[PBEsol on HSE06 geometries] corundum (Al2O3), Ni on the Al site, charge -1, spin 1, about C3 symmetry, nucleus: Al with 6 O at 1.81 to 1.99 Å, 3.21 Å from the atom with the most spin, mean of 3 alike (remark: the isotropic part lacks core polarization): ²⁷Al isotropic hyperfine coupling constant = -0.77 MHz, ²⁷Al dipolar hyperfine coupling b (A∥ = a_iso + 2b) = 0.49 MHz
[DFT-LDA] layered hexagonal phase of AlN containing zinc at 8.33% and hafnium at 8.33% of the cation sites, constrained to stay flat, clamped to the wurtzite phase's (0001) plane at +3% biaxial strain, one quasi-random Al40Zn4Hf4N48 cell (remark: not checked against measurements): film energy relative to the wurtzite-type film = 140.6 meV per formula unit
[r2SCAN on HSE06 geometries] monoclinic HfO2 in P21/c, In on Hf's site next to La on Hf's site, charge -1, spin 1/2, about C1 symmetry, nucleus: Hf with 7 O at 2.05 to 2.21 Å, 2.18 Å from the atom with the most spin (remark: this charge is never the stable one; the isotropic part lacks core polarization): isotropic component of the ¹⁷⁷Hf hyperfine tensor = -9.04 MHz, ¹⁷⁷Hf anisotropic hyperfine parameter b (A∥ = a + 2b) = -0.47 MHz
[r2SCAN meta-GGA] 4H-SiC, complex formed by Mg on the Si site and Ti on the Si site, on the hexagonal site of Si and the quasi-cubic site of Si, net spin 3 μB at charge +1 and 2 μB at charge 0 (remark: the spin is unsure; the pair isn't bound at some charges; one charge would lose its carrier to a band): configuration-coordinate difference ΔQ between the q = +1 and q = 0 equilibrium geometries = 0.62 amu^½ Å, largest shift in atomic position between the relaxed +1 and 0 charge states = 0.05 Å
[ωB97M-V//r2SCAN+rVV10] BF3 on an isolated monolayer of WSe2, coverage 0.66 per nm², intact (remark: not checked against measurements): binding energy to the surface (negative if bound) = -0.25 eV
[r2SCAN meta-GGA] bare Si0.5Ge0.5(100), with buckled dimers (p(2×2)), one impact of a neutral 50 eV Ar atom, incident along the normal, aimed at a point 0.1 Å from the highest Si atom, on a line that passes 0.10 Å from Si 0.9 Å below the top and 1.97 Å from Ge 3.1 Å below the top, slab at 0 K, at the moment of the greatest force on the projectile (remark: not checked against measurements; one trajectory, not a mean): potential energy relative to the slab at rest and the projectile at infinity = 23.42 eV
[HSE06 hybrid DFT] Re on Mo's site beside O on Te's site in free-standing monolayer 2H-MoTe2 (remark: such sites, shapes and spins missed their lab check): Re–O bond length to the nearest neighbor (q = 0) = 2.03 Å, Bader charge on Re (q = 0) = 0.50 e, O–Re bond length to the nearest neighbor (q = 0) = 2.03 Å, Bader charge on O (q = 0) = -1.10 e, Re–O bond length to the nearest neighbor (q = -1) = 2.05 Å, Bader charge on Re (q = -1) = 0.44 e
[r2SCAN + one-dimensional multiphonon theory with HSE06 coupling] cubic In2O3, complex formed by Ti on the In site and an In monovacancy, on the In site with 6 O neighbours at a mean 2.18 Å and the In site with 6 O neighbours at a mean 2.19 Å, net spin 1 μB at charge -1 and 0 μB at charge -2, in a metastable form at charge -1 (remark: one charge is never the lowest (negative U); the host also self-traps holes; from an extrapolated curve; near or past the s-wave limit, so it only shows fast capture; such values missed their lab check badly, and real capture can be far faster): direct MPE hole capture cross section at 300 K (initial charge -2) = 1.7e-14 cm²
[HSE06 hybrid DFT] wurtzite AlN in P6_3mc, No. 186, complex formed by C on the N site and an Al monovacancy, net spin 0 μB at charge +2 and 1 μB at charge +1 (remark: it has rearranged away from the named sites; the same atoms are lower as another defect; one charge is never the lowest (negative U); an unsure charge correction): transition level ε(1+/2+) measured from the VBM = 2.79 eV, transition level ε(1+/2+) measured down from the CBM = 2.80 eV
[PBEsol on rescaled r2SCAN geometries] Cu in Fm-3m, No. 225, cleavage fracture on a (111) plane decorated with Ru_Cu substitutional defects, 6.03 Ru per nm² or 1 per 3 primitive cells of the plane, neutral cell, cut between atomic planes 2.06 Å apart (remark: the same calculation in r2SCAN missed its lab check; may be of another magnetic state): relaxed ΔW_sep per Ru atom (bulk-to-surface E_seg, negative if embrittling) = 0.24 eV, relaxed (W_sep − W_sep,pure)/W_sep,pure = 6.9 %
[r2SCAN meta-GGA] amorphous Ga-Zn oxide (Ga:Zn = 5:1), Ga atom (bonded to 4 O; 3.26 Å from the defect) at an O vacancy holding two H (charge 0; as two H on metals; the missing O was bonded to 3 Ga; nearest metals Ga at 1.7 Å, Ga at 1.9 Å, Ga at 2.0 Å, Ga at 3.2 Å and Zn at 3.2 Å) (remark: such values missed their lab check; a learned potential made the glass; includes a lasting rearrangement of the glass; the sign means little, as η is near 1): C_Q(⁷¹Ga) = -21.2 MHz, quadrupolar asymmetry parameter ηQ = 0.92
[HSE06 hybrid DFT] •N≡Al2Ga dangling bond with an added F, near the interface of SiO2 on polar-face Al0.25Ga0.75N, 1.0 Å into the Al0.25Ga0.75N from interface 2, the N face, (000-1), of Al0.25Ga0.75N against SiO2 (remark: one site in one model; the site was built around H, so may be tight; a lower structure may be missing; the passivant doesn't stay bonded at the defect; the defect moves or rebonds away from this site; not checked against measurements): detachment energy of fluorine as a free atom, with the charge state staying at -1 = 1.75 eV, binding energy relative to an isolated F atom with the Fermi level at the conduction band minimum of Al0.25Ga0.75N (positive = bound) = 3.18 eV